SiH3Cl adsorbed on the Si-terminated CoSi2(111) surface precovered with 16.1 Si atoms/nm² (periodic surface cell of 1.12 square nanometres) was studied in rev-vdW-DF2, where its intramolecular Si–H bond length of the adsorbed species equals 1.49 Å and its intramolecular Si–Cl bond length of the adsorbed species equals 2.08 Å. Within rev-vdW-DF2, SiHOC(CF3)(CHC(CF3)(O)) on the (211) surface of iridium is found to have an intramolecular Si–H bond length of the adsorbed species of 1.51 Å and a longest C-F bond length in the adsorbate of 1.36 Å.